Simulation summary

Task: estimate the DFT (r2SCAN) result for orthorhombic VCrMn4Co6B6 (No. 38).
Answer: shear modulus of elasticity 151 GPa and Young's modulus 374 GPa

Task: estimate the r²SCAN+rVV10 result for the (001) surface of monoclinic NO2 (No. 11) (remark: perhaps lowered by a distortion).
Answer: surface energy γ 0.2 J/m2